Computed values

LiAgSc2Te4 [I-4]
functional: hybrid DFT (HSE06)
calculated Eg^dir: 2.672 eV

BaSiF6 [Fm-3m]
functional: hybrid DFT (HSE06)
calculated Eg^dir: 9.070 eV

Cs2TeO4 [I-42m], same cell size and shape as Rb2TeO4
functional: HSE12s
calculated Eg^dir: 5.339 eV

stibnite (Sb2S3) [Pnma]
functional: evGW@r²SCAN
calculated Eg^dir: 1.822 eV
experimental value: smallest direct gap = 1.72 eV (single crystal, direct, optical absorption)

CsRbH2Br4 [I422], on the lattice of CsRbH2Cl4
functional: GW (G₀W₀@r²SCAN)
calculated Eg^dir: 7.049 eV

ferroelectric LiTaO3, -0.8% isotropic strain within the (10-10) plane
functional: GW (G₀W₀@PBEsol)
calculated Eg^dir: 5.591 eV
experimental value: unstrained LiTaO3 (R3c): smallest direct gap = 4.9 eV (298 K)

ZnAl2SnN4 [I-4]
functional: hybrid DFT (HSE06)
calculated Eg^dir: 3.028 eV

GaPbIO6 [P312], +1% isotropic strain within the (0001) plane
functional: DD-r²SCANH
calculated Eg^dir: 4.290 eV

SrRuCdH6 [R3m]
functional: hybrid DFT (HSE06)
calculated Eg^dir: 3.686 eV

MgTlBiCl6 [P312], -1.2% isotropic strain within the (11-20) plane
functional: RS-DDH
calculated Eg^dir: 5.473 eV

Y2S2Te [P-3m1]
functional: hybrid DFT (HSE06)
calculated Eg^dir: 2.891 eV
hole effective mass mh* harmonically averaged over directions: 0.392 m_0

Pb2HgSn3Se6 [C2/m], uniaxial [010] strain of -1%
functional: revTPSS
remark: doubtful: the gap is so narrow that the bands may be crossed or inverted
calculated Eg^dir: 0.345 eV